Simulation summary

| Crystal | Functional | Remark | Result |
|---|---|---|---|
| MoCp(NO) adsorbed on Mo(321) | rev-vdW-DF2 | some starts fell apart, so it may be short-lived | shortest bond between an Mo atom of the adsorbate and an Mo atom of the surface 2.49 Å; nearest surface Mo distance from adsorbate C 2.24 Å; nearest surface Mo distance from adsorbate H 2.08 Å; nearest surface Mo distance from adsorbate N 2.07 Å; nearest surface Mo distance from adsorbate O 2.00 Å; longest Mo-C bond length in the adsorbate 2.33 Å |
| adsorbed MoO2(HCl)(NH)Cl on β-phase Mo2N(001) with a mixed Mo–N termination | rev-vdW-DF2 | some starts fell apart, so it may be short-lived | shortest bond between an Mo atom of the adsorbate and an Mo atom of the surface 2.72 Å; nearest surface Mo distance from adsorbate Cl 2.45 Å; nearest surface Mo distance from adsorbate N 1.96 Å; nearest surface Mo distance from adsorbate O 1.90 Å; longest Mo-Cl bond length in the adsorbate 2.81 Å; r(Cl–H) within the adsorbate 1.31 Å |
| MoOBr adsorbed on Si-terminated hexagonal MoSi2(10-11) | rev-vdW-DF2 | - | shortest bond between an Mo atom of the adsorbate and an Mo atom of the surface 2.39 Å; nearest surface Si distance from adsorbate Mo 2.41 Å; nearest surface Si distance from adsorbate Br 2.62 Å; nearest surface Si distance from adsorbate O 1.70 Å; nearest surface Mo distance from adsorbate O 2.17 Å; r(Mo–Br) within the adsorbate 2.62 Å |
| MoCl adsorbate on Mo3Si(110), Si-terminated | rev-vdW-DF2 | - | shortest bond between an Mo atom of the adsorbate and an Mo atom of the surface 2.44 Å; nearest surface Si distance from adsorbate Mo 2.54 Å; r(Mo–Cl) within the adsorbate 2.29 Å |